LAK on r2SCAN geometries predicts that an O atom (bonded to 1 In and 3 Zn; 3.24 Å from the defect) at interstitial H (charge -1; as a hydroxyl; nearest metals In at 2.5 Å, In at 2.6 Å, In at 2.8 Å, In at 2.9 Å and In at 3.3 Å) in a-In-Zn-O (cation ratio In:Zn = 1:2) (remark: such values missed their lab check; a learned potential made the glass; metals trap two of the electrons, and in HSE06 such forms are almost never as stable as charge +1; includes a lasting rearrangement of the glass) has a C_Q (e²qQ/h) of ¹⁷O of -2.79 MHz.
r2SCAN predicts that a hydroxyl's H at interstitial H (charge -1; with two electrons trapped on metals) in amorphous In-Ga oxide (In:Ga = 3:1) (remark: such values missed their lab check, which had only other elements; a learned potential made the glass; most sites may ionize in a larger cell; some sites aren't minima in HSE06; some sites include a lasting rearrangement of the glass; most sites are probably less stable than at charge +1) has a mean absolute value of C_Q(H-2) over the 9 sites where its O neighbour is bonded to 3 In of 0.201 MHz and an unsigned quadrupolar coupling C_Q of the ²H nucleus, average of the 4 sites where its oxygen atom has bonds to 1 In and 1 Ga of 0.211 MHz.
r2SCAN with semicore states predicts that an O atom (bonded to 1 Ga and 2 Zn at 1.83 to 1.96 Å) in amorphous mixed oxide of indium, gallium and zinc in the atomic proportions 1:3:6 (melt-quench model no. 7, without defects) (remark: such values missed their lab check; a learned potential made the glass) has a C_Q (e²qQ/h) of ¹⁷O of 5.31 MHz.
LAK ΔSCF on r2SCAN geometries predicts that a Ga atom (neighbours O at 1.84, 1.89, 1.93 and 2.20 Å; H at 1.63 Å; nearest metal Zn at 2.89 Å; 1.63 Å from the defect) at an O vacancy holding two H (charge 0; as two H on metals; the missing O was bonded to 2 In, 1 Ga and 1 Zn; nearest metals Zn at 2.1 Å, Ga at 2.1 Å, In at 2.2 Å, In at 2.3 Å and In at 3.4 Å) in amorphous mixed oxide of indium, gallium and zinc in the atomic proportions 5:1:3 (remark: not checked against measurements; a learned potential made the glass) has a ΔBE(Ga 2p) relative to the Ga mean in the defect-free film of -0.29 eV.
PBE0-D3(BJ)//ωB97X-D3(BJ) predicts that the gas-phase ligand exchange Ir(acac)(cod) + Al(CH3)2Cl → Ir(cod)Cl + Al(acac)(CH3)2 (acac: acetylacetonate, cod: 1,5-cyclooctadiene) (remark: not checked against measurements; one step's saddle wasn't found in DFT) has a singlet TS enthalpy at 298 K with respect to the isolated reactants (step 2 of 2) of -82.3 kJ/mol.
r2SCAN ΔSCF on r2SCAN+rVV10 geometries predicts that a surface Ti atom (bonded to 5 N, and to Al of the adsorbate; 0.1 Å below the adsorbate-free surface's top heavy atom) beside the adsorbed product of the step AlMe3 → AlMe2* + Me* on bare TiN(100) (coverage 0.86 per nm²) (remark: its lab check passed, but had no case like this; the program warned about the relaxation's electronic state; its calibration, in a metal, may not carry over; the product may have lower forms) has a Ti 2p3/2 binding energy (referenced to the Fermi level, calibrated to one measured line) of 454.66 eV.
r2SCAN (VASP) predicts that palladium on a scandium site at an antiphase domain boundary lying on (111) in scandium trialuminide (Pm-3m, cubic) (with a 1/2[1-10] translation across the fault, measured from the value at its bulk site) (remark: not checked against measurements; the reference site may not be converged; a lower structure may be missing) has a relative energy of the site adjacent to 11 Al and 1 Sc atoms at a distance of 1.2 Å from the middle of the fault of -0.720 eV, a site energy at 3.5 Å from the fault center with 12 Al neighbors of -0.107 eV, a site energy at 5.9 Å from the fault center with 12 Al neighbors of 0.080 eV and a site energy at 8.3 Å from the fault center with 12 Al neighbors of -0.080 eV.
RPBE//r2SCAN+rVV10 gives the reaction HF(g) → HF(surface, split or whole) on rearranged form of fluorinated α-Al2O3(1-102), with terminal F and bridging F, after adsorbing 1.6 HF per nm² (1.22 nm² surface cell) (remark: not checked against measurements; a rebuilt layer, which a real surface needn't reach) a mean ΔE_rxn from zero up to this coverage of -0.84 eV and a mean differential reaction energy over the coverage step from 0.8 per nm² to this coverage of -2.30 eV.
r2SCAN+rVV10 on rescaled r2SCAN geometries predicts that interstitial B in TiAlN2 (I41/amd) (under 1 bar each of B2H6 and H2, if no compound forms) (remark: not checked against measurements) has a base-10 logarithm of the solid solubility of boron at 100 °C in atoms per matrix atom of -72.3, a base-10 logarithm of the solid solubility of boron at 400 °C in atoms per matrix atom of -37.8 and a base-10 logarithm of the solid solubility of boron at 800 °C in atoms per matrix atom of -21.7.
optB88-vdW//rev-vdW-DF2 gives the reaction chd* → cyclo[CH2CHCHCHCHCH]* + H* on Ru(0001) precovered with 2.9 tmm per nm² (1.02 nm² cell, chd: 1,3-cyclohexadiene, tmm: trimethylenemethane) (remark: the same calculation in rev-vdW-DF2 missed its lab check on clean surfaces' barriers) an Ea from the adsorbed reactant of 1.41 eV and a transition-state energy referenced to the vapour-phase reactant of 0.87 eV.
r2SCAN+rVV10 gives the reaction SbH3(g) → SbH2* + H* (dissociative adsorption; SbH2 goes to the In atom and H to the P atom) at two bonded surface atoms (bare In and bare P) on clean InP(110) (1.47 nm² cell) a ZPVE correction to ΔE‡ referenced to the adsorbed reactants of -0.09 eV, a zero-point correction to ETS − E(separated reactants) of -0.04 eV, a zero-point energy correction to the adsorption energy before reaction of 0.05 eV and a zero-point correction to the reaction energy from the separated reactants to the product of 0.06 eV.
harmonic transition-state theory on RPBE//rev-vdW-DF2 predicts that the H-transfer step H2O(ad) + hfac(ad) → OH(ad) + hfacH(ad) on the (100) facet of Rh (Hhfac: hexafluoroacetylacetone (enol), hfac: hexafluoroacetylacetonate) (remark: a lower minimum lies just before the saddle) has a log10 k_fwd (s⁻¹ per site, unit coverages) at 200 °C of 8.7, a log10 k_fwd (s⁻¹ per site, unit coverages) at 300 °C of 9.0 and a log10 k_fwd (s⁻¹ per site, unit coverages) at 400 °C of 9.2.